formula  case  method  remark  Arrhenius Ea of the reaction from the adsorbed state at 250 °C [eV]  log10[k(250 °C)/s⁻¹] for the adsorbed precursor state reacting  lg(k_rev/s⁻¹), T = 250 °C  log10 of the reaction probability at 250 °C
amorphous HfO2 surface with an OH density of 6.7 nm⁻²  reaction O-H* + LaCp3 → O-La(C5H5)2* + CpH (LaCp3 = tris(cyclopentadienyl)lanthanum) at a full inhibitor layer of (dimethylamino)trimethylsilane (bound by SiMe3(NMe2) + H* → SiC3H9* + C2H7N; 2.5 per nm²), less one molecule per cell,, 1.19 nm² supercell, gas pressure 10 Pa  transition-state theory on optB88-vdW//r²SCAN+rVV10  not checked against measurements; one patch of a glass that a learned potential made; with estimated vibrations  1.03  3.2  7.6  -1.8